Computed values

- ordered Si0.5Ge0.5 (space group Iba2, #45), arsenic substitutional on silicon (AsSi), 6.25% As: PBEsol density of states within about 0.4 eV of the Fermi level 0.216 states/eV per atom